Calculated properties

Zn2Ge2P3As in C2 | SevenNet-l3i5+D3(BJ) (machine-learned potential) | polycrystalline shear modulus in the Voigt-Reuss-Hill approximation: 28.52 GPa | Hill-averaged Young's modulus: 76.02 GPa | maximum zone-centre vibrational frequency of the computational cell: 347.6 1/cm | Poisson's ratio (Voigt–Reuss–Hill average): 0.333 | longitudinal acoustic velocity (polycrystalline average): 5.021 km s⁻¹ | polycrystalline shear wave velocity: 2.514 km s⁻¹
Cs4RuO4 in I4/m, (100) surface, 12.8 Å film | MACE-MPA-0 (machine-learned potential) (remark: not the ground state) | E_surf: 0.20 J m-2
B1 ThC(0 0 1) slab, film thickness 7.9 Å | rev-vdW-DF2 | D(E) averaged from about 0.2 eV below to about 0.2 eV above EF: 0.396 states/eV per atom
Mg2Cd3SSe4 in R3m, (11-20) surface, 4.2 Å film | LDA | EA: 3.64 eV
As2Se3 in C2/m, No. 12, rhodium-for-arsenic substitution (RhAs) (6-fold site), site fraction 1/12 | MACE-MPA-0+D3(BJ) (machine-learned potential) | energy of substitution: -0.91 eV
Sb2OS2 in Cmc21, (110) surface, 3.7 Å film | r²SCAN | EA: 4.06 eV
Sc4FeGa3 in P4/mmm | r²SCAN | atomic volume: 17.7 Å3/atom
AlGaCu4TiSc in P4/mmm, No. 123, nickel-for-copper substitution (NiCu), site fraction 1/16 | r²SCAN | D(E) averaged from about 0.4 eV below to about 0.4 eV above EF: 0.318 states/eV per atom
FeAsO4(1 0 0) slab in Pmn21, No. 31, film thickness 11.6 Å | PBEsol (remark: not the ground state) | IP: 6.79 eV
SrBa5S5O in Cm, No. 8 | r²SCAN+D3(BJ)-ATM | orientationally averaged effective hole mass (harmonic average): 0.659 m_0 | excess enthalpy over a mechanical mixture of C2/m Ba5SrO6 and C2/m Ba5SrS6: 61.48 meV/atom
Cd2Zn6SeTe7 in Pmm2, No. 25 | HSE06 (remark: doubtful: it includes the strain energy of another functional's geometry) | excess enthalpy over a mechanical mixture of Pmm2 Zn8SeTe7 and Pmm2 Cd8SeTe7: 22.16 meV/atom
Al2Ga3P4Sb in Imm2, No. 44 | r²SCAN | ΔHf: -0.49 eV per atom
CaBi in P4/mmm, neutral Bi interstitial, 32-atom cell, Bi-rich | PBEsol (remark: doubtful) | E_form: 1.62 eV
Ga4Pd3Ba in P4/mmm, No. 123 | HSE06 | bulk modulus B: 70 GPa
FeCr3Mo2 in R-3m, No. 166, neutral carbon in an interstitial position (C_i), pure-element reservoirs, 24-atom supercell | PBEsol | E_form: 0.76 eV
L12 GaFe3, silicon-for-iron substitution (SiFe), site fraction 1/24 | r²SCAN | D(E) averaged from about 0.4 eV below to about 0.4 eV above EF: 0.495 states/eV per atom | spin polarization P close to the Fermi level: -29.99 % | total spin magnetic moment of the cell: 56.43 μ_B | maximum local spin moment: 2.692 μ_B